Calculations on CaMnAs2 (I4/mmm) (at 1.5 GPa) with HSE06 hybrid DFT yield a magnetic moment per atom of 0.00 Bohr magnetons per atom.
With BEEF-vdW, we obtain for Pt$_4$NiAg (#123) (ferromagnetic (100) planes stacked antiferromagnetically) a magnetic moment per atom of 0.00 Bohr magnetons per atom.
Calculations on CmSe2 (Fm-3m) with rMS-RPBEl yield a magnetic moment per atom of 2.01 Bohr magnetons per atom.
Calculations on Ba3Ta2CrO9 (C2/m) with r2SCAN meta-GGA yield a magnetic moment per atom of 0.27 Bohr magnetons per atom.
With PBEsol+SOC, we obtain for FeTi$_2$Si$_2$ (#127) (+1.5% (100) biaxial strain) a magnetic moment per atom of 0.15 Bohr magnetons per atom.
Calculations on Cr$_2$Ir$_3$Pt$_3$ (#69) with r2SCAN meta-GGA yield a magnetic moment per atom of 0.56 Bohr magnetons per atom.
Calculations on Fe2Si (P-62m) (at 1.5 GPa) with r2SCAN meta-GGA yield a magnetic moment per atom of 1.50 Bohr magnetons per atom.
With PBEsol+SOC, we obtain for Ag$_2$CoSnS$_4$ (#121) a magnetic moment per atom of 0.37 Bohr magnetons per atom.
Calculations on RuCo$_6$Ag$_3$ (#156) (under uniaxial strain of +2.4% in the [1-100] direction) with DFT (PBEsol) yield a magnetic moment per atom of 0.92 Bohr magnetons per atom.
Experimentally, PdNiF6 (LiSbF6 type, R-3) has a saturation moment per atom of 0.177 μB (4.2 K, magnetization vs 1/H). Calculations on PdNiF$_6$ (#148) (UUDD spin arrangement) with AM05 yield a magnetic moment per atom of 0.00 Bohr magnetons per atom.
Calculations on chromium(II) oxide (#189) with LAK (remark: not the ground state) yield a magnetic moment per atom of 1.81 Bohr magnetons per atom.
With DFT-LDA, we obtain for MgMnCoPt (#216) (constrained to the MgMnRhPt lattice) a magnetic moment per atom of 1.06 Bohr magnetons per atom.
Calculations on La$_3$FeGaS$_7$ (#173) (ferromagnetically ordered) with r2SCAN meta-GGA yield a magnetic moment per atom of 0.33 Bohr magnetons per atom.
With HISS, we obtain for Mn$_7$CuO$_8$ (#123) (remark: not the ground state) a magnetic moment per atom of 2.25 Bohr magnetons per atom.
With mBEEF, we obtain for Sr$_3$NbFe$_2$S$_9$ (#164) a magnetic moment per atom of 0.56 Bohr magnetons per atom.
With r2SCAN meta-GGA, we obtain for Nb$_2$CoIrNi$_8$ (#115) (under uniaxial strain of -0.8% in the [100] direction) a magnetic moment per atom of 0.34 Bohr magnetons per atom.